DFT results

Crystal	Symmetry	Case	expt.	Method	Remark	Result
CoPtSi	F-43m	neutral Co vacancy, 24-atom cell, from the pure elements	-	LDA	-	formation energy 1.18 eV
VPt2S4Te2	C2/m, #12	sheet, 1 layer	-	HSE06+D3(BJ)	doubtful: the cells may differ in a second way, such as a distortion that only some of them made, so their differences needn't come from the stated change	E_vac − EF 5.20 eV
wurtzite cuprous hydride	-	(11-20) surface, 8.5 Å film	-	GGA-PBEsol	-	E_surf 0.55 J/m2
Mg2Cd2ZnS5	Imm2	(100) surface, 4.0 Å film	-	HSE12s+SOC	doubtful: it includes the strain energy of another functional's geometry	E_surf 0.43 J/m2
ZrPdSi	P-62m, #189	-	-	PET-OMat-S (machine-learned potential)	without LO-TO splitting	top zone-centre optical mode 345 1/cm
BaYAgSe3	Cmcm, #63	(110) surface, 4.0 Å film	-	r²SCAN	-	E_surf 0.68 J/m2
VIr3	P6_3/mmc, #194	(0001) surface, 4.3 Å film	-	BLYP	doubtful: it includes the strain energy of another functional's geometry	E_surf 2.01 J/m2
α-As2Te3	C2/m	Zr substituting for Te (site 1 of 3), 1 in 18	-	HSE06	-	calculated gap between the highest occupied and lowest unoccupied levels 0.000 eV
ZnTiF6 (zinc fluorotitanate)	Fm-3m, #225	neutral point defect Zn_Ti, 32-atom cell	-	HSE06	doubtful: a hybrid seldom loses a moment, so this one has probably kept a false state from its start	calculated largest eigenvalue gap in the neighborhood of the Fermi level 5.265 eV; calculated gap between the highest occupied and lowest unoccupied levels 0.000 eV; net spin magnetisation per cell 0.000 μB; maximum local spin moment 0.000 μB
MoSi5C6	P3m1	Sb substituting for Si (site 4 of 5), 1 in 20	-	r²SCAN	-	unit-cell edge length a 3.104 angstrom; unit-cell parameter c 15.74 angstrom; mean distance between the dopant and its 4 nearest neighbours 2.057 angstrom; ΔV/V (per-atom volumes) 1.790 %
Co2Al3	I4/mmm, #139	(001) surface, 14.1 Å film	-	v2-sregTM	-	magnetic moment 0.25 Bohr magnetons per atom
LaAuAs	P3m1	-	-	GGA-PBEsol	-	θD from the mean sound velocity 248.2 K
CdZnGe2O6	C2/c, #15	(001) surface, 5.3 Å film	-	HSE06	-	EA 5.44 eV
In8Al2AsPSb8	C222	-	-	M06-SX	-	calculated bandgap energy 0.67 eV
TiMo3S6Se2	Pm, #6	neutral point defect V_Mo (site 3 of 3), 24-atom cell, from the pure elements	-	HSE06+D3(BJ)	doubtful: it includes the strain energy of another functional's geometry	formation energy 6.70 eV
La2PdO2	I4/mmm, #139	-	-	LDA	-	calculated smallest direct gap 0.541 eV
ZrSSe	Pmn2_1, #31	-	-	r2SCAN+D3(BJ)	-	hole eff. mass (directional harmonic avg.) 0.341 m_e
MgZrAl	P-62m, #189	-	-	r²SCAN	-	electronic DOS in a window of about ±0.4 eV centered on the Fermi energy 0.522 states/eV per atom
Na4UO5	I4/m, #87	(001) surface, 6.9 Å film	-	r2SCAN+rVV10	-	E_surf 0.71 J/m2
HfCu2	I4/mmm, #139	-	-	GGA-PBEsol	-	volume per atom 14.7 Å^3/atom
CsC2N5	C2/c	Ge substituting for C (2-fold site), 1 in 8	-	HISS	-	calculated largest eigenvalue gap in the neighborhood of the Fermi level 5.406 eV; calculated gap between the highest occupied and lowest unoccupied levels 5.406 eV
HPb2PF10	P-1	Ge substituting for Pb, 1 in 4	-	HSE06	-	calculated largest eigenvalue gap in the neighborhood of the Fermi level 6.190 eV; calculated gap between the highest occupied and lowest unoccupied levels 6.190 eV
2H-MoTe2	P63/mmc	Se substituting for Te, 25% Se	undoped MoTe2 (2H, P63/mmc): band gap 1.0 eV (bulk, indirect)	TPSS	-	calculated largest eigenvalue gap in the neighborhood of the Fermi level 0.579 eV; calculated gap between the highest occupied and lowest unoccupied levels 0.579 eV
Sc5Pd2Au	I4/mcm, #140	-	-	r2SCAN+SOC	-	electronic DOS in a window of about ±0.4 eV centered on the Fermi energy 1.029 states/eV per atom
CrMoFe	Cmmm, #65	-	-	MACE-MPA-0 (machine-learned potential)	-	ΔHf 0.11 eV atom⁻¹
TiSnTe4	I-4, #82	point defect Sb_Sn, 1 in 5	-	r²SCAN	-	unit-cell edge length a 6.264 angstrom; unit-cell parameter c 11.56 angstrom; mean distance between the dopant and its 4 nearest neighbours 2.831 angstrom; ΔV/V (per-atom volumes) 0.056 %
InMoO4F	C2/m, #12	point defect P_O (site 3 of 3), 1 in 16	-	HSE06	-	ΔE_sub 5.03 eV
Hf3Co3Ga	Cmcm, #63	-	-	r2SCAN+SOC	-	electronic DOS in a window of about ±0.4 eV centered on the Fermi energy 0.742 states/eV per atom
Y2Cu2GeSn	P3m1	neutral Y vacancy (site 1 of 2), 24-atom cell, from the pure elements	-	LDA	doubtful: it includes the strain energy of another functional's geometry	formation energy 3.91 eV
LaScPt2Ge2	P-3m1, #164	(10-10) surface, 15.1 Å film	-	v2-sregTM	-	E_vac − EF 4.70 eV
Mn5Ge	Cmmm, #65	(100) surface, 3.7 Å film	-	MACE-MPA-0 (machine-learned potential)	-	E_surf 2.15 J/m2
ordered In0.6Ga0.4N	R3m, #160	neutral point defect V_In (site 1 of 3), 30-atom cell, from the pure elements	-	MACE-MPA-0 (machine-learned potential)	-	formation energy 5.30 eV